Computed values

| Compound | Symmetry | System | Theory | Lattice thermal conductivity in its best direction at 300 K by the Boltzmann equation in r2SCAN [W/(m K)] | Mean lattice thermal conductivity with one isotope of each element at 300 K by the Boltzmann equation in r2SCAN [W/(m K)] | Share of the heat-carrying phonons' scattering that is by four-phonon collisions at 300 K by the Boltzmann equation in r2SCAN [%] | Free path beyond which half of the heat is carried at 300 K by the Boltzmann equation in r2SCAN [nm] | Lattice thermal conductivity along a at 300 K by the Boltzmann equation in r2SCAN [W/(m K)] | Lattice thermal conductivity along b at 300 K by the Boltzmann equation in r2SCAN [W/(m K)] |
|---|---|---|---|---|---|---|---|---|---|
| silver tantalum telluride Ag3TaTe4 | P-43m, No. 215 | temperature: 300 | r2SCAN+rVV10 | 2.20 | 2.21 | 34.1 | 83.7 | 2.20 | 2.20 |